First-principles data

| formula | space group | theory | result |
|---|---|---|---|
| RbBe₂UCl₈ | R-3, no. 148 | r²SCAN+U | saturation magnetic polarisation Js 0.11 T |
| Ba₃Pd₄Zn₂ | C2/m, no. 12 | DFT (r2SCAN) | ⟨V_Bader⟩(Ba) 28.4 Å^3; ⟨V_Bader⟩(Pd) 25.5 Å^3; ⟨V_Bader⟩(Zn) 19.8 Å^3 |